rev-vdW-DF2 run on Sn3WTe2S2Se4 (Pm) finished: density of electronic states g(E) within roughly 0.4 eV on either side of the Fermi level = 0.342 states/eV per atom
DFT (r2SCAN) run on α-Y2Si2O7, -0.5% uniaxial strain along [001] finished: lowest optical phonon frequency at Γ (imaginary shown as negative) = 54.95 cm-1, average high-frequency dielectric constant = 3.288, isotropically averaged refractive index n(λ → ∞) = 1.813; vs expt.: unstrained Y2Si2O7 (phase not stated): refractive index 1.744 (at 589 nm, greatest principal value)
DFT-PBEsol run on LiErS2 (R-3m) finished: magnetization M = 0.7 μB per atom
WC run on MgCd5Se3Te3 (Pm) finished: volume per atom = 31 Å3/atom
BEEF-vdW run on CuAu5 (P2/m) finished: theoretical energy gap = 0.0 eV
Stillinger-Weber (force field) run on Hg3Zn5S6Te2 (P3m1), +1% uniaxial strain along [0001] finished: volume per atom = 24 Å3/atom
DFT (r2SCAN) run on D03-ordered Fe3Al, -0.75% uniaxial strain along [110] (remark: doubtful: the cells may differ in a second way, such as a distortion that only some of them made, so their differences needn't come from the stated change) finished: volume per atom = 12 Å3/atom
DFT (r2SCAN) run on Ni2ZrSnO6 (R3), spins alternating (0001) planes finished: volume per atom = 11 Å3/atom